Computed values

GGA-PBE predicts that the (100) facet of AuIn2 in P4/nmm (3.5-Å-thick slab) has a specific surface energy of 0.4 J/m^2.
GGA-PBEsol gives the (110) facet of CsKF2 in P4/mmm (8.6-Å-thick slab) a specific surface energy of 0.1 J/m^2.
GGA-PBEsol predicts that the (11-20) surface of Pb2SnCd2S5 in R3m (6.0 Å film) has a specific surface energy of 0.5 J/m^2.
Measurements on Co (Fm-3m) find a mean surface energy of 1.95 J/m² (solid-vapour, near melting point). GGA-PBE predicts that the (110) surface of Co in Fm-3m (5.0 Å film) has a specific surface energy of 2.4 J/m^2.
PBE+D3(BJ) gives the (110) surface of LiCuH2 in I-42d (4.5 Å film) (remark: doubtful: it includes the strain energy of another functional's geometry) a specific surface energy of 0.9 J/m^2.
PBE+D4 gives the (010) surface of Ga3PAs2 in Imm2 (18.0 Å film) (remark: doubtful: it includes the strain energy of another functional's geometry) a specific surface energy of 0.9 J/m^2.
MACE-MPA-0 (machine-learned potential) predicts that the (111) facet of beta-plumbous fluoride (10.2-Å-thick slab) has a specific surface energy of 0.2 J/m^2.
GGA-PBEsol gives the (110) facet of ScTaGe4 in F222 (4.4-Å-thick slab) a specific surface energy of 1.3 J/m^2.